{"formula": "TaNbC2", "sg": "R-3m", "xc": "DFT-PBE", "volume per atom [Å^3/atom]": 11}
{"formula": "RbNaS", "sg": "P4/nmm", "xc": "DFT-PBEsol", "E_f [eV/atom]": -1.1}